Compound; Symmetry; System; Functional; Remark; Result
In-Ga-O in the amorphous phase (In:Ga at. ratio 3:1); -; "O atom (bonded to 3 In and 1 Ga; 2.81 Å from the defect) at an O vacancy holding one H (charge +1; as H on metal; the missing O was bonded to 1 In and 2 Ga; nearest metals Ga at 1.8 Å, Ga at 2.2 Å, In at 2.3 Å, In at 3.2 Å and Ga at 3.2 Å)"; HSE06 on r2SCAN geometries; "such values missed their lab check; a learned potential made the glass; the sign means little, as η is near 1"; C_Q(¹⁷O) 2.36 MHz
(OH + H)/Si(100)-(2×1) (one pair per dimer, all OH on one side of the row, then OH → Cl at 2.5 nm⁻²); -; recoil ejection of Cl from the surface, Cl atom 0.16 Å below the topmost atom, with 1 Cl-Si bond to the surface, recoil along the outward surface normal, 1.18 nm² cell, 0 K; r2SCAN molecular dynamics; this method missed its lab check on differences between elements' cohesive energies; "threshold recoil energy 4.96 eV; threshold recoil energy normalized to the frozen-atom removal energy 1.21"
amorphous Al2O3 with 7.2×10¹⁴ OH/cm²; -; reaction O-H* + Hf(MeCp)2Me2 → O-Hf(MeCp)2Me* + CH4 (Hf(MeCp)2Me2 = dimethylbis(methylcyclopentadienyl)hafnium), A = 2.22 nm², P = 10 Pa; transition-state theory on HSE06-D3(BJ)//r2SCAN+rVV10; "r2SCAN+rVV10 missed its lab check on sticking probabilities; one patch of a glass that a learned potential made; the slab has a lower form"; "log10(k_−1/s⁻¹) for the reverse step at 250 °C -9.2; log10 of the reaction probability at 250 °C -0.1"
cubic CoAl; No. 221; suspended 0.78 nm diameter [100]-oriented nanowire, 12 atoms/cell, cell formula Al6Co6; RPBE on rescaled PBEsol geometries; not checked against measurements; "energy per atom relative to the bulk crystal at 0 K 0.867 eV/atom; (E − E_bulk)/A at 0 K (A the nominal surface area) 2.33 J/m²"
a shorted capacitor of wurtzite Al0.67Sc0.33N (0001) between Al(111) electrodes; -; 8 cation planes thick, ordered alloy with zigzag chains of the rarer cation, fcc Al strained to fit the film, abrupt single-domain model, with 1/3 N added for each outermost cation at its top interface; RPBE on r2SCAN+rVV10 geometries; "not checked against measurements; an electrode reconstructed; such voltages were far off in lab checks, mostly with the wrong sign"; V_bi at D = 0 (top electron barrier minus bottom) -0.13 V
TiO2 (rutile phase, 8-f.u. supercell, 1 Ti replaced with Si); -; (110) film at +2% biaxial strain, space group P1, the ideal rutile cell's axes a ≤ b, single domain at 0 K and fixed strain; LDA; "the same calculation in r2SCAN+rVV10 missed its lab check; functionals disagree on how polar it is; for one orientation of the dopants; seems to include a switch that may be irreversible; the cell is polar, so this may be a frozen ferroelectric's response; r2SCAN+rVV10 missed a lab check of how strain shifts anatase's soft mode; undoped rutile TiO2 comes out much too soft"; "induced polarization along the film normal at E = 1 MV/cm (softer bias polarity) 16.71 μC/cm²; electrostatic energy density stored at 1 MV/cm in the dielectrically softer direction along the film normal 3.50 J/cm³"
isolated system of one neutral arsenic atom and one neutral selenium atom; -; pair potential normalized to the Coulomb repulsion of the bare nuclei, lowest electronic state obtained; scalar-relativistic r2SCAN; not checked against measurements; "ratio of the interatomic potential to the unscreened nuclear Coulomb repulsion at 0.6 Å 0.0376; ratio of the interatomic potential to the unscreened nuclear Coulomb repulsion at 0.7 Å 0.0246; ratio of the interatomic potential to the unscreened nuclear Coulomb repulsion at 0.8 Å 0.0161; ratio of the interatomic potential to the unscreened nuclear Coulomb repulsion at 0.9 Å 0.0110; ratio of the interatomic potential to the unscreened nuclear Coulomb repulsion at 1 Å 0.00768; ratio of the interatomic potential to the unscreened nuclear Coulomb repulsion at 1.1 Å 0.00543"
hydroxylated monoclinic ZrO2(-111) with 4.5 bridging OH nm⁻²; -; "reaction O-H* + Hf(NMe2)4 → O-Hf(NMe2)3* + HNMe2 (Hf(NMe2)4 = tetrakis(dimethylamido)hafnium) at a full inhibitor layer of butanal (bound by butanal + H* → C4H9O*; 3.0 per nm²), A = 1.33 nm², P = 10 Pa"; transition-state theory on ωB97M-V//r2SCAN+rVV10; "not checked against measurements; an unconfirmed saddle; the separated products may be too high; with estimated vibrations"; "log10 of the site-normalized net reaction rate in s⁻¹ at 150 °C, with competing channels neglected -9.9; log10 of the site-normalized net reaction rate in s⁻¹ at 250 °C, with competing channels neglected -9.4; log10 of the site-normalized net reaction rate in s⁻¹ at 350 °C, with competing channels neglected -9.1"
wurtzite GaN with Mg on 25% of the cation sites and Ta on 12.5% of the cation sites; -; stress-free, one quasi-random Ga30Mg12Ta6N48 cell; r2SCAN+rVV10; -; "average volume per cation 24.00 Å^3; c/a lattice parameter ratio 1.601; ū (cell-averaged internal parameter) 0.3808"
reaction Rh(MeCp)* + O* → Rh* + cyclo[C(CH3)(O)CHCHCHCH]* on Rh(211); -; -; harmonic transition-state theory on optB88-vdW//rev-vdW-DF2; "the same calculation in rev-vdW-DF2 missed its lab check on barriers; the saddle is only one stage's, and another may be higher; a much lower path may exist; DFT didn't follow the whole path"; "log₁₀(k_1/s⁻¹), forward step, per site with θ = 1 for each adsorbed reactant, T = 200 °C -9.5; log₁₀(k_1/s⁻¹), forward step, per site with θ = 1 for each adsorbed reactant, T = 300 °C -5.6; log₁₀(k_1/s⁻¹), forward step, per site with θ = 1 for each adsorbed reactant, T = 400 °C -2.8; log10 of the reverse rate constant in s⁻¹ at 300 °C, per site at unit coverages 4.5"
Rh_3 cluster on monolayer MoS2; -; most stable 3D or vertical isomer; r2SCAN+rVV10; -; "smallest Rh-Rh separation within the cluster 2.50 Å; nearest-neighbour distance to surface S 2.15 Å; Q_Bader of the cluster 0.41 e; m_s of the cluster (Hirshfeld, net) 2.6 μB; adhesion energy relative to the free cluster frozen in its supported geometry (positive = bound) 4.60 eV"
substitutional O on the Ti site 1.0 Å below the Si-terminated C49-TiSi2(021) surface; -; axes a < c < b, O relaxes off the site; RPBE on rescaled rev-vdW-DF2 geometries; "the same calculation in rev-vdW-DF2 missed its lab check on pure metals; the real surface would probably be partly covered by its own adatoms"; "formation energy of substitutional O on the Ti site relative to H2O(g) − H2(g) and Ti(s) 2.14 eV; segregation energy relative to the equivalent site 4.5 Å below the surface (negative if this site is favored) -1.57 eV"
rutile TiO2; No. 136; Pd at an interstitial site, under the most favourable growth conditions for the dopant, Δμ_Pd = 0 eV relative to the elemental phase; r2SCAN with HSE06 band edges; "a lower state may be missing; not checked against measurements"; "energy of formation for net charge +4 with the electron chemical potential at the VBM -4.86 eV; energy of formation for net charge +3 with the electron chemical potential at the VBM -3.07 eV; energy of formation for net charge +2 with the electron chemical potential at the VBM -1.10 eV; energy of formation for net charge +1 with the electron chemical potential at the VBM 1.53 eV; energy of formation for net charge 0 with the electron chemical potential at the VBM 4.15 eV"
gas-phase dissociative ionization e⁻ + Si(vinyl)F3 → Si(vinyl)F2 + F⁺ + 2 e⁻; -; -; B2GP-PLYP-D3(BJ)//ωB97X-D3(BJ); not checked against measurements; thermochemical reaction threshold ΔE(0 K) 24.33 eV
non-crystalline silicon oxycarbide containing 9 atom % C but no H (simulation cell Si42C10O64); -; one N2 molecule, at the bottleneck of one simulation cell, within a ring of 12 Si, 1 C and 11 O, centered 2.82 Å from the nearest atom of the unperturbed glass, shortest contact N···O 2.90 Å; rev-vdW-DF2 on r2SCAN+rVV10 geometries; "not checked against measurements; the glass is a bond-switching model; for the intact gas, which may also react with the glass; the top is approximate, as no saddle converged"; "activation energy for permeation, from the gas phase to the top of the easiest path through the glass -0.04 eV; migration energy E_m (deepest site to the peak of the lowest-barrier path across the glass) 0.24 eV"
hexagonal TiB2; No. 191; vacancy-mediated Co diffusion, substitutional on the Ti site, paired with V_Ti; PBEsol on r2SCAN geometries; "the same calculation in r2SCAN missed its lab check; may not be converged with the cell's size"; activation energy of diffusion at a fixed vacancy concentration 4.98 eV